{"formula": "vacancy-ordered double perovskite SnCs2Br6", "xc": "r2SCAN+D3(BJ)", "calculated smallest direct gap [eV]": 1.819}
{"formula": "Al3Ga3NAs5", "sg": "#25", "case": "+0.8% equibiaxial strain in (001)", "xc": "HSE06@PBE", "calculated smallest direct gap [eV]": 1.248}